{"formula": "CuAg₃In₄Te₈", "sg": "R3m", "xc": "PET-MAD-S 1.6 (machine-learned potential)", "second-order elastic constant C44 [GPa]": 8.21, "highest Γ-point phonon frequency of the simulation cell [cm⁻¹]": 191.3, "ΔE_mix vs. R3m CuInTe₂ and R3m AgInTe₂ [meV per atom]": -1.297, "isotropic Poisson ratio (VRH)": 0.361, "polycrystalline longitudinal sound velocity [km/s]": 3.036, "polycrystalline transverse sound velocity [km/s]": 1.415}
{"formula": "IrCo₂Pt", "sg": "R3̄m", "xc": "PET-OMat-S (machine-learned potential)", "second-order elastic constant C44 [GPa]": 92.94, "isotropic Poisson ratio (VRH)": 0.240, "polycrystalline longitudinal sound velocity [km/s]": 4.634, "polycrystalline transverse sound velocity [km/s]": 2.709, "Debye temperature from elastic wave velocities [K]": 377.8}
{"formula": "CsRbSe", "sg": "P4/nmm", "xc": "r²SCAN", "second-order elastic constant C44 [GPa]": 5.08, "isotropic Poisson ratio (VRH)": 0.321, "polycrystalline longitudinal sound velocity [km/s]": 2.506, "polycrystalline transverse sound velocity [km/s]": 1.287, "Debye temperature from elastic wave velocities [K]": 119.1}
{"formula": "SrGaAlS4", "sg": "P4/nbm", "xc": "PET-OMat-S (machine-learned potential)", "second-order elastic constant C44 [GPa]": 18.13, "isotropic Poisson ratio (VRH)": 0.251, "polycrystalline longitudinal sound velocity [km/s]": 4.451, "polycrystalline transverse sound velocity [km/s]": 2.568, "Debye temperature from elastic wave velocities [K]": 293.1}
{"formula": "W6Mo", "sg": "I4/mmm", "xc": "SevenNet-l3i5 (machine-learned potential)", "second-order elastic constant C44 [GPa]": 79.29, "isotropic Poisson ratio (VRH)": 0.376, "polycrystalline longitudinal sound velocity [km/s]": 4.927, "polycrystalline transverse sound velocity [km/s]": 2.197, "Debye temperature from elastic wave velocities [K]": 291.9}
{"formula": "CaLa4Y", "sg": "P4/mmm", "xc": "PET-MAD-S 1.6 (machine-learned potential)", "second-order elastic constant C44 [GPa]": 13.98, "isotropic Poisson ratio (VRH)": 0.348, "polycrystalline longitudinal sound velocity [km/s]": 2.531, "polycrystalline transverse sound velocity [km/s]": 1.221, "Debye temperature from elastic wave velocities [K]": 122.8}
{"formula": "Y₃PdAl₅", "sg": "P6̄2m", "xc": "MACE-MPA-0 (machine-learned potential)", "second-order elastic constant C44 [GPa]": 72.60, "isotropic Poisson ratio (VRH)": 0.232, "polycrystalline longitudinal sound velocity [km/s]": 5.882, "polycrystalline transverse sound velocity [km/s]": 3.475, "Debye temperature from elastic wave velocities [K]": 416.2}
{"formula": "SnS2", "sg": "P42/nmc", "xc": "r2SCAN+D3(BJ)", "second-order elastic constant C44 [GPa]": 12.48, "isotropic Poisson ratio (VRH)": 0.281}